Simulation summary

r2SCAN+U gives orthorhombic CrMnLiO4 (Imma, #74) a mean electron effective mass of 1.80 electron masses. r2SCAN+rVV10 shifted to the HSE06 gap gives Rb3Na3MgBr8 (R-3m) a refractive index at long wavelengths of 1.65, an electronic permittivity of 2.72, a refractive index at 589 nm of 1.67, a birefringence at long wavelengths of 0.013, a birefringence at 589 nm of 0.014 and a Abbe number of 37. DFT-r2SCAN predicts that monoclinic Pu2PaBa3O9 (C2/m, #12) has an electron density of states mass of 18 m_e, an effective density of conduction states at 300 K of 2e+21 per cm³, a distance to the next conduction band of its spin of 0.15 eV, a hole density of states mass of 20 m_e, an effective density of valence states at 300 K of 2.2e+21 per cm³ and a distance to the next valence band of its spin of 0.75 eV. DFT-HSE06 predicts that orthorhombic MgNiMnO9P2 (Pnma, #62) has a sizes of the largest moments within atomic spheres (Mn) of 2.37 μB and a sizes of the largest moments within atomic spheres (Ni) of 1.70 μB. DFT-r2SCAN predicts that orthorhombic Au9Ag2Sr3 (Immm, #71) has a mean Bader basin volume (Sr) of 18.5 Å³, a mean Bader basin volume (Ag) of 18.9 Å³ and a mean Bader basin volume (Au) of 24.4 Å³. DFT-r2SCAN gives bismuth ruthenium oxide pyrochlore a states at the Fermi level of 0.24 per eV per atom. r2SCAN shifted to the HSE06 gap gives NdHO (P4/nmm) a refractive index at 589 nm (across c) of 2.16 and a refractive index at 589 nm (along c) of 2.13. DFT-r2SCAN gives trigonal InNa2Rb3F9 (P-3m1, #164) a magnetisation of 0.047 T and a spin polarisation at Fermi level of -100 %.